DFT results

Na2PbNiO4 (P2/m) by r²SCAN → formation energy -1.39 eV per atom
In3AsSe6 (P-1) by r2SCAN+rVV10 → energy of the cheapest swap of two unlike atoms 0.24 eV
Hf14ZrReO32 (P1) by r²SCAN → density 9.90 g/cm³, energy above competing phases 42 meV/atom, cohesive energy 7.65 eV/atom
NiCd4Zn3Sn8Sb16 (I-4) by r2SCAN+rVV10 → formation energy -0.04 eV per atom
SrCu3Al5 (Pnma) by r²SCAN → density 4.55 g/cm³, energy above competing phases 41 meV/atom, cohesive energy 3.79 eV/atom, states at Fermi level 0.29 per eV per atom
Bi31NiO32Se16 (P4mm) by r²SCAN (remark: the magnetic order is undecided) → largest atomic moment 0.67 μB, magnetisation 0.01 T, lead of parallel spins over the best other order 0.0 meV per magnetic atom
MgPd8H6 (P-1) by r²SCAN → shear modulus 25 GPa, Young's modulus 70 GPa
Ba6RhPt2 (213) surface (Pnnm) by r²SCAN → work function 2.24 eV
Y10RhAl3 (P63/mmc) by r²SCAN → calculated band gap 0.00 eV
V25O32 (P1) by r2SCAN+U → bulk modulus 178 GPa
Zn5Te4Se (P3m1), Al interstitial (Al_i) by r2SCAN+rVV10 (remark: with one Zn atom pushed out of its site, may include the filling of a band, with the framework broken) → binding energy of one added Al atom -2.78 eV
Sc2Au2Sn (310) surface (P4/mbm) by r2SCAN+rVV10 → surface energy 1.41 J/m²
pyrochlore gadolinium hafnate by HSE → magnetic moment 0.00 μB per atom
Ca2Co3O8 (C2/m), no spin by r²SCAN → formation energy -1.79 eV per atom
Li7MnTa8O24 (C2/m) by r²SCAN → largest atomic moment 4.28 μB, magnetisation 0.00 T, lead of parallel spins over the best other order -3 meV per magnetic atom
Zn5Te4S (Imm2) by r2SCAN+rVV10 → binding energy of a hydrogen-like donor 19.1 meV, orbital radius of a hydrogen-like donor 36.6 Å, static permittivity that screens a point charge 10.3